First-principles data

Crystal; Symmetry; Case; expt.; Theory; Remark; Result
InY3O6; Ia-3; -; -; r²SCAN; -; "density 5.47 g/cm³; energy above competing phases 30 meV/atom; cohesive energy 6.52 eV/atom"
Ru3GdB2; P6/mmm; -; -; Meep, on r²SCAN; -; "wire-grid extinction ratio at 248 nm 27.3 dB; wire-grid transmittance at 248 nm 45 %"
RhMg2Ge; P63/mmc; -; -; r²SCAN, from the optical spectrum; -; plasma energy of the free electrons 5.14 eV
In7GaSb8; F-43m; -; -; r²SCAN+rVV10; -; bulk modulus 47 GPa
CaCdSe2; Pmn21; (010) surface; -; r²SCAN+rVV10; -; surface energy 0.5 J/m²
Na3InO3; P-1; -; -; r²SCAN; -; volume 15 Å³ per atom
spinel CdFe2O4; Fd-3m; gap: HSE06, wavelength: 589, thickness: 30; refractive index = 2.39 (at 589 nm); r²SCAN+U with independent particles and HSE06's gap, at long wavelengths; -; "long-wave refractive index by independent particles 2.17; long-wave birefringence by independent particles 0.003"
NbO; Pm-3m; -; superconducting temperature = 1.25 K (NaCl type with ordered vacancies, broad transition); isotropic Eliashberg theory in PBEsol; -; superconducting temperature by isotropic Eliashberg theory 1.4 K
Dy2TeS2; Immm; -; -; HSE; 4f levels left out; "calculated least direct gap 2.97 eV; calculated band gap with spin-orbit coupling 2.45 eV"
NbZrC2; R-3m; -; -; phonons alone in r²SCAN, at 300 K; -; mean free path of electrons at 300 K in r2SCAN 5.0 nm
Al2Sr3O6; C2/c; -; Al2Sr3O6 (Pa-3): band gap = 6.3 eV; HSE; -; "calculated least direct gap 5.07 eV; calculated band gap with spin-orbit coupling 5.07 eV; density 4.28 g/cm³; energy above competing phases 53 meV/atom"
Ti3Li2O6; Fddd; wavelength: 633, thickness: 10; -; GGA-PBEsol; -; "least plasma energy over polarisations 2.29 eV; ratio of the second-greatest to the greatest of the three principal plasma energies 0.97; width of the clear window above the lowest plasmon 0.97 eV; reflectance at 633 nm 14 %; plasmonic quality −ε1/ε2 at 633 nm 0.00; lightness L* 35"
Zn2SiS4; I-42m; bands: hse06, direction: fastest, kelvin: 300, field: 100, length: 50, mass: 0.375; -; ensemble Monte Carlo (on r²SCAN's valleys corrected by HSE06, with an input set by hand); with an input chosen by hand; "maximum drift velocity of electrons 1.13 10⁷ cm/s; field at which electrons reach 90% of their maximum velocity 140 kV/cm; field at the electrons' peak velocity 200 kV/cm; fall of the electrons' velocity between the field of its maximum and twice that field 24 %; drift velocity of electrons at 100 kV/cm 0.81 10⁷ cm/s; mean energy of electrons at 100 kV/cm 0.068 eV"
V2CaO5; Pmmn; -; -; r²SCAN+DMFT at 600 K with no U on the anions, paramagnetic, at long wavelengths; -; long-wave refractive index by DMFT 2.23
Li2Ni3AlO6; C2; -; -; r²SCAN+U; -; bulk modulus 165 GPa
LiPd6In8; R-3; (10-10) surface; -; r²SCAN; -; surface energy 0.9 J/m²